Ge₂SiN₄ (No. 9), ε_biax = -1.5% in the (100) plane
functional: HSE06@PBE
computed E_g^dir: 4.324 eV

NbTaO₅ (No. 25), ε_biax = +1% in the (100) plane
functional: DFT-PBE
a: 3.828 Å
b-axis length: 13.20 Å
unit-cell parameter c: 3.991 Å
theoretical density: 5.829 g cm⁻³
mean NN distance: 1.884 Å
min. Nb–1NN distance: 1.787 Å

InBP₂ (No. 160), ε_biax = +1.2% in the (0001) plane
functional: DFT-PBE
out-of-plane strain ε_⊥ for the (0001) orientation: -0.491 %

FeRuBi₂O₆ (No. 146), under biaxial strain of +1% in the (0001) plane, other dimensions fixed
functional: DFT-PBEsol
magnetization M: 0.39 μ_B/atom

silver plumbite (No. 15), under biaxial strain of +3% in the (001) plane, other dimensions fixed
functional: DFT-PBE
mean NN distance: 2.158 Å
min. Pb–1NN distance: 2.291 Å
first-shell Pb bond distance (max.): 2.522 Å

ordered Sn₀.₅Ge₀.₅ (No. 216)
functional: DFT (LDA)
remark: doubtful: it includes the strain energy of another functional's geometry
energy difference ΔE with respect to the wurtzite phase: -14.68 meV per atom

Al₂Mn₂Li₂O₇ (No. 163)
functional: PBE+U
largest single-site spin moment (m_max): 3.930 Bohr magnetons

Zn3S2Se (P3m1), P3m1 order with 17% unlike pairs
functional: HSEsol
computed E_g^dir: 2.532 eV